DFT results

r2SCAN meta-GGA gives LuCoC<sub>2</sub> (Amm2) a mean interband ε″ (800–2500 nm) of 14.